Simulation summary

1. InGaZnO4 (R3m) with Br on 2.78% of the O sites (1.4×10²¹ cm⁻³), crystal with Ga and Zn in separate layers, periodic array of neutral dopants, site beside 1 Ga and 3 Zn, at the undoped r2SCAN lattice, site symmetry m, no spin-orbit coupling: LAK on r2SCAN geometries (remark: not checked against measurements) EF − EC 1.303 eV
2. Si3N4 on the polar planes of GaN, N atom (bonded to 4 Si at 1.75 to 1.93 Å; 2.1 Å from the defect's centre; 4.2 Å into the amorphous Si3N4 from the interface at the N face (000-1) of GaN) at an N vacancy (charge +1; 4.0 Å into the amorphous Si3N4 from the interface at the N face (000-1) of GaN) in a stack: r2SCAN ΔSCF on HSE06 geometries (remark: atoms' shifts narrowly missed their lab check; one small model of the interface) EB(N 1s, with defect) − EB(N 1s, same atom without defect) 1.88 eV